Formula	Symmetry	Theory	Result
La6Mg23Ru	Fm-3m	r²SCAN	average Bader charge of La 1.08 e; average Bader charge of Mg -0.15 e; average Bader charge of Ru -1.87 e
H2 Mn1 Np1 O6	#2	r²SCAN+U	average Bader charge of Mn 1.91 e; average Bader charge of Np 3.01 e; average Bader charge of O -1.02 e; average Bader charge of H 0.61 e